Calculated properties

HSE gives WO2 (space group Fm-3m, #225) (under biaxial strain of +1% in the (001) plane, other dimensions fixed) a calculated Eg of 0.00 eV.